BaPd2Cd4 in P42/mnm
functional: PBEsol, Reuss's bound at 300 K
Reuss bulk modulus at 300 K by PBEsol: 67.6 GPa

trigonal Ir₃Zn₂Ge in P3̄m1, #164
functional: PBEsol, Reuss's bound at 300 K
Reuss bulk modulus at 300 K by PBEsol: 235.3 GPa

hexagonal ZrTcSi in P6̄2m, #189
functional: PBEsol, Reuss's bound at 300 K
Reuss bulk modulus at 300 K by PBEsol: 200 GPa

tetragonal platinum monoxide in P4₂/mmc, #131
functional: PBEsol, Reuss's bound at 300 K
Reuss bulk modulus at 300 K by PBEsol: 199 GPa

hexagonal Dy₂CuP₂ in P6₃/mmc, #194
functional: PBEsol, Reuss's bound at 300 K
Reuss bulk modulus at 300 K by PBEsol: 106 GPa

hexagonal Lu₅NiPb₃ in P6₃/mcm, #193
functional: PBEsol, Reuss's bound at 300 K
Reuss bulk modulus at 300 K by PBEsol: 63 GPa

NiTi2S4 in Fd-3m
functional: PBEsol, Reuss's bound at 300 K
Reuss bulk modulus at 300 K by PBEsol: 114.5 GPa

spinel CuTi₂S₄ in Fd3̄m, #227
functional: PBEsol, Reuss's bound at 300 K
Reuss bulk modulus at 300 K by PBEsol: 102.8 GPa

hexagonal YbCdSn in P6̄2m, #189
functional: PBEsol, Reuss's bound at 300 K
Reuss bulk modulus at 300 K by PBEsol: 51 GPa

Na2SrHgSb2 in P3m1
functional: PBEsol, Reuss's bound at 300 K
Reuss bulk modulus at 300 K by PBEsol: 30.1 GPa

monoclinic Ni₃Si₇P₁₀ in C2, #5
functional: PBEsol, Reuss's bound at 300 K
Reuss bulk modulus at 300 K by PBEsol: 109.8 GPa

tetragonal Cu₆P₂S in I4/mmm, #139
functional: PBEsol, Reuss's bound at 300 K
Reuss bulk modulus at 300 K by PBEsol: 115.9 GPa

orthorhombic YRu₂B₂ in Fddd, #70
functional: PBEsol, Reuss's bound at 300 K
Reuss bulk modulus at 300 K by PBEsol: 186.7 GPa

ThRuSi3 in I4mm
functional: PBEsol, Reuss's bound at 300 K
Reuss bulk modulus at 300 K by PBEsol: 138.2 GPa

orthorhombic Ca₃ErGa₂ in Pmc2₁, #26
functional: PBEsol, Reuss's bound at 300 K
Reuss bulk modulus at 300 K by PBEsol: 31.4 GPa

hexagonal Zr₅ZnSb₃ in P6₃/mcm, #193
functional: PBEsol, Reuss's bound at 300 K
Reuss bulk modulus at 300 K by PBEsol: 121.8 GPa

cubic ordered Ga₀.₂₅Al₀.₇₅ in Pm3̄m, #221
functional: PBEsol, Reuss's bound at 300 K
Reuss bulk modulus at 300 K by PBEsol: 66 GPa

orthorhombic TmCd₃ in Cmcm, #63
functional: PBEsol, Reuss's bound at 300 K
Reuss bulk modulus at 300 K by PBEsol: 64 GPa

orthorhombic Co₂Ni₂BeB₄ in Immm, #71
functional: PBEsol, Reuss's bound at 300 K
Reuss bulk modulus at 300 K by PBEsol: 214.9 GPa

hexagonal LiCuAl in P6̄2m, #189
functional: PBEsol, Reuss's bound at 300 K
Reuss bulk modulus at 300 K by PBEsol: 68 GPa

monoclinic LiSn in P2/m, #10
functional: PBEsol, Reuss's bound at 300 K
Reuss bulk modulus at 300 K by PBEsol: 34.3 GPa

CaOs₄Sb₁₂ skutterudite
functional: PBEsol, Reuss's bound at 300 K
Reuss bulk modulus at 300 K by PBEsol: 103.2 GPa

LaNi2P2 in I4/mmm
functional: PBEsol, Reuss's bound at 300 K
Reuss bulk modulus at 300 K by PBEsol: 119 GPa

orthorhombic ScZr₂Sn in Cmcm, #63
functional: PBEsol, Reuss's bound at 300 K
Reuss bulk modulus at 300 K by PBEsol: 92.7 GPa